First-principles data

According to HISS+SOC, Al2AuPtCa (100) (P4/nmm) (4.3 Å thick layer) has an E_vac − E_F of 3.30 eV.
According to r2SCAN+rVV10, CrMo2VN4 (11-20) (P3m1) (4.2 Å thick layer) has an E_vac − E_F of 4.11 eV.
According to DFT (PBEsol), a (10-10)-oriented film of PdGdSb (≈8 Å thick, Pd → Pt substitution at the outermost Pd sites) has an E_vac − E_F of 4.27 eV.
According to DFT (PBEsol), Pt4Fe (100) (I4/m) (9.2 Å thick layer) has an E_vac − E_F of 5.26 eV.
At the HSEsol level, the (100) surface of LaRu2GeN (Cmcm) (7.9 Å film) shows an E_vac − E_F of 3.82 eV.
At the HSE06 hybrid DFT level, GaCo4Mn3 (100) (I4/mmm) (9.9 Å thick layer) shows an E_vac − E_F of 4.40 eV.
According to BEEF-vdW, Mn2MoB4 (100) (Immm) (4.5 Å thick layer) has an E_vac − E_F of 5.15 eV.
At the HSE06 hybrid DFT level, VTi2C2 (001) (C2/m) (22.1 Å thick layer) shows an E_vac − E_F of 2.58 eV.